Simulation summary

silicon (Si), interstitial vanadium atom, +1 charge state, S = 2, approximate D2d symmetry by r²SCAN on HSE06 geometries (remark: the ground state is unsure) => total silicon spin population 1.46 electrons, total vanadium spin population 2.54 electrons